Computed values

Task: estimate the HISS result for a Si dangling bond (backed by three Si, a centre of the Pb family) near the interface of Si(110) surface covered with SiO2 (0.8 Å into the Si from interface 2, total charge 0, reaction: Si• + H2 → Si-H + H) (remark: one path at one site in one model; the released atom ends up bonded, not free; the same calculation in HSE06 missed its lab check).
Answer: forward barrier 1.19 eV, reverse barrier 0.44 eV and reaction energy (final less initial state) 0.75 eV

Q: What does HSE06 give for a Si dangling bond back-bonded to three O atoms near the interface of SiO2 on Si0.75Ge0.25(001) strained to Si (3.6 Å into the amorphous SiO2 from interface 2, total charge +1, reaction: Si-H + H on an anion → bare Si + H2) (remark: one path at one site in one model; this method missed its lab check)?
A: The forward barrier is 0.75 eV, the reverse barrier is 0.34 eV and the reaction energy (final less initial state) is 0.42 eV.